- the gas-phase dissociation LaCl3(PH3) → LaCl3 + PH3: PBE0-D3(BJ)//ωB97X-D3(BJ) (remark: not checked against measurements) bond strength (BDE, 0 K) 0.69 eV